DFT results

Crystal	Space group	System	Theory	Result
Ba-Ag-Al compound BaAgAl$_6$	P4/mmm	-	DFT-r2SCAN	formation energy from the elements -0.19 eV/atom
ZrSb$_2$O$_6$F$_2$	P$\bar{3}$m1	-	SevenNet-0+D3(BJ) (machine-learned potential)	lowest zone-centre optic mode frequency (negative when imaginary) -28.68 cm-1
TiV2C2	Immm	-	DFT-PBEsol	Θ$_D$ (elastic) 788.3 K
ZnMg$_3$SeTe$_3$	Cm	-	DFT-PBEsol	harmonic average of the effective mass of holes over crystal directions 0.380 m0; VRH shear modulus G 14.54 GPa; aggregate Young's modulus Y (VRH) 39.02 GPa; Poisson's ratio (Hill) 0.342; aggregate compressional wave velocity V$_P$ 3.830 km/s
sodium lanthanum telluride (NaLaTe$_2$)	P$\bar{3}$m1	-	DFT-PBEsol	Θ$_D$ (elastic) 176.7 K
hafnium niobium nitride (HfNbN$_2$)	P$\bar{6}$m2	superlattice period 3 + 3	rMGGAC	theoretical band-gap energy 0.00 eV
half-Heusler IrZrSb	-	under biaxial strain of -2.4% in the (001) plane	PBEsol on HSE06 bands + spin-orbit coupling	hole mobility μ$_h$ at 300 K (averaged over directions) 307.8 cm2/V·s; ⟨μ$_h$⟩ in the strained plane (300 K) 318.9 cm2/V·s; out-of-plane hole mobility at 300 K (normal to the strain plane) 285.5 cm2/V·s
ordered Mg$_{0.5}$Hg$_{0.5}$S	R3m	P = 3 GPa	WC	volume per atom 23.0 Å³ per atom